DFT results

compound, system, theory, remark, oxygen-17 quadrupolar coupling C_Q [MHz]
amorphous InGaZnO4, "O atom (bonded to 1 In, 1 Ga and 1 Zn; 3.90 Å from the defect) at interstitial H (charge +1; as a hydroxyl; nearest metals Zn at 2.2 Å, Ga at 2.3 Å, In at 2.4 Å, In at 2.6 Å and Zn at 2.7 Å)", LAK on r²SCAN geometries, such values missed their lab check; a learned potential made the glass, 3.26